Computed values

compound & symmetry & theory & result \\
\hline
tetragonal MgFe$_{4}$Al$_{8}$ & #139 & DFT (r2SCAN) & resistivity times mean free path along worst axis 22.9 ×10⁻¹⁶ Ω m²; spin polarisation of current 13 % \\
monoclinic Sc$_{2}$PdSi$_{3}$ & #8 & DFT (r2SCAN) & resistivity times mean free path along worst axis 33.8 ×10⁻¹⁶ Ω m² \\
HfZrC2 & P4/mmm & DFT (r2SCAN) & resistivity times mean free path along worst axis 34.3 ×10⁻¹⁶ Ω m² \\
hexagonal AgTe$_{2}$ & #194 & r2SCAN+rVV10 & resistivity times mean free path along worst axis 22.0 ×10⁻¹⁶ Ω m² \\
monoclinic ScZrCo & #8 & DFT (r2SCAN) & resistivity times mean free path along worst axis 31.0 ×10⁻¹⁶ Ω m²; spin polarisation of current 26 % \\
orthorhombic Mn$_{3}$CP & #63 & DFT (r2SCAN) & resistivity times mean free path along worst axis 34.3 ×10⁻¹⁶ Ω m² \\
orthorhombic Y$_{2}$AuAs & #63 & DFT (r2SCAN) & resistivity times mean free path along worst axis 149 ×10⁻¹⁶ Ω m² \\
monoclinic Ta$_{4}$BC & #10 & DFT (r2SCAN) & resistivity times mean free path along worst axis 15.6 ×10⁻¹⁶ Ω m² \\
orthorhombic LiCaGe$_{2}$ & #62 & DFT (r2SCAN) & resistivity times mean free path along worst axis 49.6 ×10⁻¹⁶ Ω m² \\
tetragonal Y$_{4}$Ru$_{3}$In & #123 & DFT (r2SCAN) & resistivity times mean free path along worst axis 15.7 ×10⁻¹⁶ Ω m² \\
monoclinic Sr$_{2}$ScHfAs$_{4}$ & #10 & r2SCAN+rVV10 & resistivity times mean free path along worst axis 54.0 ×10⁻¹⁶ Ω m² \\
monoclinic Mo$_{2}$CoNi$_{6}$ & #12 & DFT (r2SCAN) & resistivity times mean free path along worst axis 19.2 ×10⁻¹⁶ Ω m² \\
orthorhombic Ta$_{6}$Rh$_{5}$Ir & #71 & DFT (r2SCAN) & resistivity times mean free path along worst axis 8.39 ×10⁻¹⁶ Ω m² \\
orthorhombic ScCo$_{2}$B$_{4}$ & #71 & DFT (r2SCAN) & resistivity times mean free path along worst axis 50.7 ×10⁻¹⁶ Ω m² \\
Rh2SbAs & P21/m & DFT (r2SCAN) & resistivity times mean free path along worst axis 30.9 ×10⁻¹⁶ Ω m² \\
tetragonal MnRh$_{4}$Ga$_{5}$ & #123 & DFT (r2SCAN) & resistivity times mean free path along worst axis 22.5 ×10⁻¹⁶ Ω m²; spin polarisation of current 7 % \\
orthorhombic Ti$_{4}$VN & #36 & DFT (r2SCAN) & resistivity times mean free path along worst axis 29.8 ×10⁻¹⁶ Ω m²; spin polarisation of current 11 % \\
tetragonal TiRh$_{4}$Zn$_{2}$Si & #123 & DFT (r2SCAN) & resistivity times mean free path along worst axis 23.6 ×10⁻¹⁶ Ω m² \\
tetragonal FeRhIr$_{2}$ & #123 & DFT (r2SCAN) & resistivity times mean free path along worst axis 11.2 ×10⁻¹⁶ Ω m² \\
hexagonal VAl$_{5}$ & #182 & DFT (r2SCAN) & resistivity times mean free path along worst axis 28.4 ×10⁻¹⁶ Ω m² \\
orthorhombic ordered Zr$_{0.1875}$Ti$_{0.8125}$ & #38 & DFT (r2SCAN) & resistivity times mean free path along worst axis 17.4 ×10⁻¹⁶ Ω m² \\
tetragonal CoPt$_{4}$Be & #123 & DFT (r2SCAN) & resistivity times mean free path along worst axis 12.4 ×10⁻¹⁶ Ω m²; spin polarisation of current 25 % \\
monoclinic La$_{2}$PtCu & #11 & DFT (r2SCAN) & resistivity times mean free path along worst axis 16.3 ×10⁻¹⁶ Ω m² \\
tetragonal Nb$_{5}$B$_{2}$As & #140 & DFT (r2SCAN) & resistivity times mean free path along worst axis 25.5 ×10⁻¹⁶ Ω m² \\
hexagonal Laves phase TaCr$_{2}$ & - & DFT (r2SCAN) & resistivity times mean free path along worst axis 15.3 ×10⁻¹⁶ Ω m² \\
orthorhombic Ca$_{3}$In$_{2}$Ga$_{3}$ & #63 & DFT (r2SCAN) & resistivity times mean free path along worst axis 53.0 ×10⁻¹⁶ Ω m² \\
La6Co2Au & Immm & DFT (r2SCAN) & resistivity times mean free path along worst axis 33.9 ×10⁻¹⁶ Ω m² \\
tetragonal Sr$_{2}$LaPd$_{2}$ & #127 & DFT (r2SCAN) & resistivity times mean free path along worst axis 29.7 ×10⁻¹⁶ Ω m² \\
monoclinic YAu$_{5}$ & #8 & DFT (r2SCAN) & resistivity times mean free path along worst axis 20.5 ×10⁻¹⁶ Ω m² \\
monoclinic Ni$_{5}$IrSe$_{12}$ & #12 & r2SCAN+rVV10 & resistivity times mean free path along worst axis 67.4 ×10⁻¹⁶ Ω m² \\
tetragonal Pd$_{9}$Sn$_{2}$Sb & #123 & DFT (r2SCAN) & resistivity times mean free path along worst axis 32.7 ×10⁻¹⁶ Ω m² \\
tetragonal CoIrAl$_{2}$ & #123 & DFT (r2SCAN) & resistivity times mean free path along worst axis 26.2 ×10⁻¹⁶ Ω m² \\